ferroelectric o-phase (Pca21) HfO2 (001) layer between two grounded Ti-terminated TiN (111) contacts, 8 cation planes thick, rock-salt TiN strained to fit the film, abrupt single-domain model, polarization counted from cubic fluorite, with 1/2 O removed and 1/2 F added for each outermost cation at its top interface, polarized toward the top interface by PBEsol on r2SCAN+rVV10 geometries (remark: not checked against measurements; includes any change in the interface's reconstruction) → energy change from the stoichiometric interface (relative to O2 and F2 at 0 K, uncorrected) 0.60 eV per O replaced